At the DFT-r2SCAN level, FeCo$_{15}$Ni$_4$ (space group P4/mmm, #123) shows a near-Fermi-level density of states (DOS, window half-width ≈ 0.4 eV) of 0.866 states/eV per atom, a spin polarization near the Fermi level of -69.01 % and a maximum site-projected spin moment of 2.963 μ_B. According to DFT-r2SCAN, Cd$_2$Hg$_3$Te$_5$ (space group I$\bar{4}$m2, #119) has a C$_{44}$ of 19.63 GPa, a VRH Poisson's ratio of 0.346, a v$_L$ (polycrystal) of 2.918 km/s, a S-wave velocity of the polycrystalline material of 1.414 km/s and a Debye temperature Θ$_D$ from the average sound velocity of 144.0 K.